Simulation summary

## Mg2Cd3S3Te2 in R3m, +1.6% uniaxial strain along [11-20]
PET-OMat-S+D3(BJ) (machine-learned potential) results
lowest optical phonon frequency at Γ (imaginary shown as negative): 21.10 1/cm

## monoclinic double perovskite Sr2CrSbO6 in C2/m
optPBE-vdW results
volume per atom: 12.7 Å³ per atom

## rhombohedral LaNi2Mg in R-3m
vdW-DF-C09 results
D(E) averaged from about 0.2 eV below to about 0.2 eV above E_F: 0.630 states/eV per atom
avg. Fermi velocity v_F: 3.576 10⁵ m/s

## V3Al in P4/mmm
PBEsol+DMFT results
calculated band gap: 0.00 eV
measured: V3Al (phase not stated): band gap 0 eV (a metal, no gap)

## monoclinic Cd3ZnSe3Te in Cm, pressure: 4.5 GPa
HSE06 results
remark: without LO-TO splitting
ω_max(Γ): 219 1/cm

## ZrSn2Se6 in P-3m1
r2SCAN+D3(BJ) results
hole eff. mass (directional harmonic avg.): 0.312 m₀

## In2GaP3 in P3m1, -0.75% biaxial strain in the (0001) plane
PET-OMat-S (machine-learned potential) results
isotropic average of the lattice thermal conductivity tensor at 300 K: 34.22 W/(m K)
300 K lattice thermal conductivity (LTC) transverse to the c axis: 34.80 W/(m K)
lattice thermal conductivity in the c direction at 300 K: 33.05 W/(m K)
mean phonon thermal conductivity κ_ph at 300 K, excluding phonon-isotope scattering: 34.74 W/(m K)

## ScRh3B2 in P6/mmm
LDA results
volume per atom: 12.1 Å³ per atom

## Au4Ag2ZnCd in I4/mmm
r²SCAN results
lowest optical phonon frequency at Γ (imaginary shown as negative): 51.14 1/cm

## CsH2I in Pmmn
LDA results
volume per atom: 27.4 Å³ per atom

## rhombohedral Y2LuAlS6 in R3
LDA results
hole eff. mass (directional harmonic avg.): 0.499 m₀

## cubic MgTaCu4 in F-43m
PBEsol results
Drude plasma energy ħω_p averaged over directions: 3.337 eV
direction-averaged resistivity scaling figure of merit (ρ_0λ): 13.32 10⁻¹⁶ Ω m²
Poisson's ratio (Hill): 0.300
polycrystalline P-wave velocity: 5.106 km/s
aggregate shear-wave velocity V_S: 2.731 km/s
Debye characteristic temperature from elastic data: 382.4 K

## trigonal Y3Sc2InN6 in P3m1
r²SCAN results
ΔE_f: -1.66 eV atom⁻¹

## TiNbGaAl in Pmmm, -2% biaxial strain in the (100) plane
AM05 results
calculated band gap: 0.00 eV

## orthorhombic GaAl7N8 in Cmmm, +2% biaxial strain parallel to (001)
PET-OMat-S (machine-learned potential) results
strain energy: 13.17 meV atom⁻¹
direction-averaged in-plane stress σ_ip (positive for tension): 11.95 GPa

## TiRhBi in F-43m
r²SCAN results
remark: without LO-TO splitting
ω_max(Γ): 210 1/cm